Computed values

OH/H-terminated Si(100)-(2×1) (one of each per dimer, all OH on the same side of the dimer row), C atom (in C4F5; bonded to 2 F and C; 1.1 Å above the adsorbate-free surface's top heavy atom) of reacted hexafluorobutadiene (split into C4F5 (on Si) and F (on Si)), at a coverage of 0.85/nm² / r2SCAN+rVV10 (remark: other products may be lower) / min. C-F bond distance 1.31 angstrom / max. C-F bond distance 1.32 angstrom / C–C bond length 1.33 angstrom